We ran rev-vdW-DF2 on an ordered monolayer of the alkene C12H7F17 (Si-H* + R-CH=CH2 → Si-CH2CH2R*, R = 1H,1H,2H,2H-perfluorodecyl) on H-passivated Si(111) surface with one H per top-layer Si (molecules packed at 2.61 per nm², 1 to a cell) (remark: this kind of calculation missed its lab check; such tilts were far too large) and found that its tilt of the tails from the surface normal is 48 degrees.
We ran ωB97M-V//PBE0-D3(BJ) on gaseous Ru(acac)3 (acac: acetylacetonato) and found that its ground-state spin multiplicity is 2.
When interstitial H near the interface of amorphous Al2O3 on amorphous In3GaZn2O8 (0.5 Å into the amorphous In3GaZn2O8 from interface 1, bonded to 1 O at charge +1, bonded to 1 In + 1 Zn at charge -1) is calculated with HISS (remark: one site in one model; one charge is only metastable; the glass itself may hold the carrier; its depth differs with its charge; the same calculation in HSE06 missed its lab check), the transition level above valence band of amorphous In3GaZn2O8 (+1/-1) is 3.74 eV.
When interstitial H in amorphous In-Zn oxide (In:Zn = 1:5) (150-atom sample no. 3, Fermi level at the conduction band minimum, against ½H2) is calculated with HSE06 (relaxed in HSE06) (remark: a learned potential made the glass; not checked against measurements; includes a lasting rearrangement of the glass), the formation energy at the most stable site (charge -1, as a hydroxyl beside two trapped electrons) is -0.21 eV.
When the reaction Mo(NH3)(Cp)* → Mo(NH2)(Cp)* + H* on Mo/N-terminated β-Mo2N(001) is calculated with optB88-vdW//rev-vdW-DF2 (remark: the same calculation in rev-vdW-DF2 missed its lab check), the activation barrier from the adsorbed reactant is 0.25 eV.
We ran LC-ωPBE-D3(BJ)/SMD//B3LYP-D4 on the aqueous cleavage of the Si-F bond of Si(SiH3)3-F (a cluster model of silicon after a halogen's etch) by water (helped by F⁻) (3 further explicit waters, etchant at 1 mol/L, associative path) (remark: this method missed its lab check; the change with temperature is unreliable) and found that its log10 of the Eyring rate per bond in s⁻¹ (80 °C, 1 mol/L of etchant) is 2.9.
We ran LAK on r²SCAN geometries on an O atom (bonded to 2 In and 2 Zn; 3.78 Å from the defect) at an O vacancy (charge 0; the missing O was bonded to 1 Ga and 2 Zn; nearest metals Ga at 1.6 Å, Zn at 1.7 Å, Zn at 1.7 Å, Zn at 3.0 Å and Zn at 3.2 Å) in amorphous In-Ga-Zn oxide (In:Ga:Zn = 5:1:3) (remark: such values missed their lab check; a learned potential made the glass) and found that its quadrupole coupling C_Q of ¹⁷O is 0.67 MHz.
When the reaction CCHCHCHCCHC* + O* → CCHCCHCHCC* + OH* on Ru(10-11) is calculated with rev-vdW-DF2 (remark: not checked against measurements), the reaction energy (each species adsorbed separately) is 0.70 eV.